Calculated properties

| compound | symmetry | case | method | remark | net spin moment [μB per atom] |
|---|---|---|---|---|---|
| SrMoFeP$_{2}$ | I$\bar{4}$m2 | 120° spiral magnetic order | LDA | - | 0.00 |
| Rb2MnCl4 | I4/mmm | - | PBEsol | - | 0.71 |
| Fe$_{2}$Pt | P$\bar{3}$m1 | - | HSE06 | - | 2.35 |
| Y2FeC2 | C2/m | spins alternating (100) planes | TM | - | 0.00 |
| NpMn$_{2}$Ge$_{2}$ | I4/mmm | - | HSE12s | not the ground state | 2.49 |
| FePt2 | I41/amd | spins ferromagnetic | rMS-RPBEl | - | 1.29 |
| UAu$_{2}$ | Cmmm | (001) plane strained biaxially by +1% | r2SCAN | - | 0.00 |
| Ni$_{7}$Sn | P$\bar{6}$m2 | - | GAM | - | 0.39 |
| MgFeIrSn | F$\bar{4}$3m | - | MS-B86bl | - | 0.48 |
| Fe$_{3}$CoMnNi | P4mm | (001) plane strained biaxially by +1.6% | PBEsol | - | 1.81 |
| Re4Fe7RhSi4 | P-43m | - | PBEsol | - | 0.64 |
| Pt$_{2}$FeCo | Imm2 | - | PBEsol | - | 1.37 |